{"compound": "Y5Al2Ge", "space_group": "I4/mcm", "method": "DFT-r2SCAN", "electrons outside the atoms per formula unit": 0.12}